| compound | space group | functional | result |
|---|---|---|---|
| Ag2Au2In | C2/c | DFT (r2SCAN) | colour CIELAB (L*) 91; colour CIELAB (a*) 0.00; colour CIELAB (b*) 11; colour CIELAB (C*) 11 |
| iron cobalt germanide (Fe₂Co₃Ge) | P-3m1 | DFT (r2SCAN) | electrons per atom (filled shells, Ge 4p) 3.4; band centre from the Fermi level (filled shells, Ge 4p) -5.00 eV |
| Ba3Pt7Sn2 | R-3m | DFT (r2SCAN) | electrons per atom (filled shells, Sn 5p) 2.8; band centre from the Fermi level (filled shells, Sn 5p) -4.25 eV |
| V-Mo compound V₄Mo₅ | C2/m | DFT (r2SCAN) | interband ε2 (0.5 eV) 136; interband ε2 (0.75 eV) 65; interband ε2 (1 eV) 45; interband ε2 (1.25 eV) 38; interband ε2 (1.5 eV) 33; interband ε2 (2 eV) 29 |
| Ba-Sr-Zn compound BaSrZn | I4mm | DFT (r2SCAN) | shear modulus 11.3 GPa; Young's modulus 27.6 GPa; Poisson ratio 0.22; density 3.95 g/cm³; hydrostatic bulk modulus 16.1 GPa; universal anisotropy index 0.19 |
| cesium yttrium vanadium bromide (CsYVBr₆) | P312 | r2SCAN+U+rVV10 | mean electron effective mass 7.70 electron masses |
| Y-Ir-Sn compound Y₅Ir₄Sn | P4/mmm | DFT (r2SCAN) | states at Fermi level with spin-orbit coupling 0.31 per eV per atom |
| rubidium chromium titanium telluride (Rb₂Cr₂TiTe₆) | C2/m | r2SCAN+rVV10 | net magnetic moment 0.55 μB per atom |
| EuIr2 | Fd-3m | DFT (r2SCAN) | mean Bader basin volume (Eu) 16.5 Å³; mean Bader basin volume (Ir) 19.4 Å³ |
| Y6Si2SeS3 | C2/m | DFT (r2SCAN) | interband ε2 (3 eV) 7.1; interband ε2 (5 eV) 6.1 |
| thallium calcium uranium telluride (Tl₃Ca₂UTe₆) | C2/m | r2SCAN+rVV10 | elastic constant (C11) 52.8 GPa; elastic constant (C12) 16.6 GPa; elastic constant (C13) 24.0 GPa; elastic constant (C22) 52.5 GPa; elastic constant (C23) 23.0 GPa; elastic constant (C33) 52.0 GPa |
| Sr2CrReO6 | Fm-3m | r2SCAN+U | highest NQR line (O) 1.06 MHz |
| Hf-Rh-Sn compound Hf₂Rh₃Sn₂ | R3m | DFT (r2SCAN) | log moment slope with log volume 0.43; hydrostatic bulk modulus 169 GPa |
| Hf-Ga-Al compound Hf₂Ga₂Al | Fdd2 | DFT (r2SCAN) | states at the Fermi level per eV per atom of its element (Hf 5d) 0.85; states at the Fermi level per eV per atom of its element (Ga 4s) 0.016; states at the Fermi level per eV per atom of its element (Ga 4p) 0.21; states at the Fermi level per eV per atom of its element (Al 3p) 0.13 |
| W-Mo compound W₁₃Mo₃ | Amm2 | DFT (r2SCAN) | states at the Fermi level 0.38 per eV per atom |
| La-Au-Sn compound LaAuSn | F-43m | hybrid DFT (HSE06) | calculated band gap 0.32 eV |